Simulation summary

1. monoclinic SnTa2O6 in C2/m, #12: r2SCAN (remark: has imaginary modes; without LO-TO splitting) maximum zone-center phonon frequency (no LO-TO splitting) 820 cm⁻¹
2. V2O4F in Cc: r2SCAN+U average V vibrational frequency ωav 363 cm⁻¹, average O vibrational frequency ωav 433 cm⁻¹, average F vibrational frequency ωav 310 cm⁻¹
3. orthorhombic MgAl2S4 (magnesium thioaluminate) in Pnma, #62: r2SCAN heat capacity per unit mass at constant volume and 298 K 0.725 J/(g K)
4. monoclinic Sc4N2Se3 in C2/m, #12: r2SCAN 1D u_rms(Sc) at 0 K 0.044 angstrom, 1D u_rms(N) at 0 K 0.055 angstrom, 1D u_rms(Se) at 0 K 0.043 angstrom
5. ErAgPb in P-62m, holes: HSE06 Seebeck coefficient S at T = 900 K and doping concentration 1e+18 cm⁻³ -4 μV/K, Seebeck coefficient S at T = 900 K and doping concentration 1e+19 cm⁻³ -4 μV/K, Seebeck coefficient S at T = 900 K and doping concentration 1e+20 cm⁻³ 1 μV/K, Seebeck coefficient S at T = 900 K and doping concentration 1e+21 cm⁻³ 52 μV/K
6. AgTaO(SeO3)2 in Cmcm: r2SCAN+rVV10 and r2SCAN αh 8.36, mean polar LO phonon energy 56 meV
7. monoclinic NbVO4 in P21/c, #14: r2SCAN+U and HSE06 highest polar longitudinal optical phonon frequency 833 cm⁻¹
8. La6Al2GeS14 in P3, at 300 K: r2SCAN force from third-order IFCs as % of that from second-order IFCs at classical thermal displacements 17, 4ph percentage of the scattering rate of heat-carrying modes 6, percentage of lattice thermal conductivity from wave-like tunnelling 13